Simulation summary

In replacing Hf near the interface of an amorphous HfO$_{2}$ layer on amorphous InGaZn$_{4}$O$_{7}$, 2.6 Å into the amorphous HfO2 from interface 1, at a site bonded to 7 O
functional: r2SCAN
remark: one site in one model; a metastable level in HSE06; includes a wider rearrangement of the stack; the same calculation in HSE06 missed its lab check
Fermi level above the amorphous InGaZn$_{4}$O$_{7}$ VBM at which charge states 0 and -1 have equal formation energy: 0.52 eV